Calculated properties

MgZrCo (Cmcm, orthorhombic) was studied in r2SCAN+rVV10, where its formation energy equals -0.1 eV per atom. BiSe$_2$ (C2/m, monoclinic) was studied in r2SCAN+rVV10 (remark: doubtful: it includes the strain energy of another functional's geometry), where its formation energy equals -0.3 eV per atom. Within DFT-PBEsol, Mg2Zn4S5Te (Cm) is found to have a formation energy of -0.9 eV per atom. Within DFT-PBEsol, Sc$_2$Au$_2$Zn$_3$ (C2/m, monoclinic) is found to have a formation energy of -0.5 eV per atom. A two-dimensional crystal of ZrSnSe$_4$ (Pmn2$_1$, orthorhombic) (1L) was studied in rVV10, where its formation energy equals -0.7 eV per atom. ordered LiBa$_{0.5}$Sr$_{0.25}$Ca$_{0.25}$Bi (C2/m, monoclinic) was studied in hybrid DFT (HSE06), where its formation energy equals -1.0 eV per atom. Within DFT (r2SCAN), Co$_2$Pd$_3$Si$_{10}$ (Immm, orthorhombic) is found to have a formation energy of -0.3 eV per atom. K$_2$VBr$_6$ (Fm$\bar{3}$m, cubic) was studied in DFT (LDA) (remark: doubtful: it includes the strain energy of another functional's geometry), where its formation energy equals -1.5 eV per atom. Within DFT-PBEsol, Ba2MgAs2 (Cmc21) is found to have a formation energy of -1.1 eV per atom. Within DFT-PBEsol, RaCoN3 (C2/m) is found to have a formation energy of -0.4 eV per atom. Within hybrid DFT (HSE06), ordered Sn$_{0.5}$Ge$_{1.5}$C (P3m1, trigonal) (remark: doubtful: it includes the strain energy of another functional's geometry) is found to have a formation energy of 0.7 eV per atom. Co2Ge3Si (Aem2) was studied in DFT-PBEsol, where its formation energy equals -0.3 eV per atom.